DFT results

Within ωB97M-V/SMD//B3LYP-D4, the INT2 structure on the aqueous-phase pathway for In–N scission of In(OH)2(H2O)-NHIn(OH)2(H2O) (a molecular model of InN) by the HF2⁻ anion (3 further explicit waters, etchant at 1 mol/L, a path on which the metal first binds the new group; at this point: with the bond whole and a new group other than water on the metal) is found to have a In-N Wiberg bond order (bond to the leaving group) of 0.43, an intrinsic atomic orbital charge on the central In of 1.56 e and an intrinsic atomic orbital charge on the leaving N of -1.00 e.
Within ωB97M-V/SMD//B3LYP-D4, the intermediate state in In-N bond cleavage by HBr(aq) in InN modeled as the cluster InCl2(H2O)-NH2 (3 further explicit waters, etchant at 1 mol/L, its parts already together, a path on which the metal first binds the new group; at this point: with the bond whole and a new group other than water on the metal) is found to have a In-N Wiberg bond order (bond to the leaving group) of 0.33, an intrinsic atomic orbital charge on the central In of 1.17 e, an intrinsic atomic orbital charge on the leaving N of -0.81 e and a In-Br Wiberg bond order (new bond) of 0.67.
Within ωB97M-V/SMD//B3LYP-D4, the intermediate state in In-N bond cleavage by HCl(aq) in InN modeled as the cluster In(OH)F(H2O)-NHIn(OH)2(H2O) (3 further explicit waters, etchant at 1 mol/L, its parts already together, a path on which the metal first binds the new group; at this point: with the bond whole and a new group other than water on the metal) is found to have a In-N Wiberg bond order (bond to the leaving group) of 0.46, an intrinsic atomic orbital charge on the central In of 1.47 e, an intrinsic atomic orbital charge on the leaving N of -1.01 e and a In-Cl Wiberg bond order (new bond) of 0.72.
Within ωB97M-V/SMD//B3LYP-D4, TS1 (In(OH)F(H2O)-NHIn(OH)2(H2O) + HF, In–N cleavage, InN cluster model, aq.) (3 further explicit waters, etchant at 1 mol/L, a path on which the metal first binds the new group; at this point: In-F forms and In-O breaks) is found to have a In-N Wiberg bond order (bond to the leaving group) of 0.47, an intrinsic atomic orbital charge on the central In of 1.59 e, an intrinsic atomic orbital charge on the leaving N of -1.00 e and a In-F Wiberg bond order (forming bond) of 0.15.